Calculated properties

compound  system  functional  remark  result
5-atom In cluster on β-Si$_{3}$N$_{4}$(10$\bar{1}$0) with 4.5 NH$_{2}$ and 4.5 NH per nm²  lowest flat-lying form  r2SCAN+rVV10  the flat form isn't level  shortest In-In distance within the cluster 2.84 Å; shortest distance to a surface N atom 2.55 Å; net Bader charge on the cluster 0.12 e; net Hirshfeld spin moment on the cluster 0.8 μB; adhesion energy against the free cluster frozen in this shape (positive if bound) 1.55 eV
In_5 cluster on 1L-MoSe$_{2}$  lowest flat-lying form  r2SCAN+rVV10  the program warned about an electronic state  shortest In-In distance within the cluster 2.94 Å; shortest distance to a surface Se atom 2.90 Å; net Bader charge on the cluster 0.90 e; net Hirshfeld spin moment on the cluster 0.3 μB; adhesion energy against the free cluster frozen in this shape (positive if bound) 2.28 eV
5-atom indium cluster supported on bare β-Mo$_{2}$N(001)  lowest flat-lying form  DFT (PBEsol)  -  shortest In-In distance within the cluster 3.07 Å; shortest distance to a surface N atom 2.50 Å; net Bader charge on the cluster 0.06 e; net Hirshfeld spin moment on the cluster 0.0 μB; adhesion energy against the free cluster frozen in this shape (positive if bound) 10.22 eV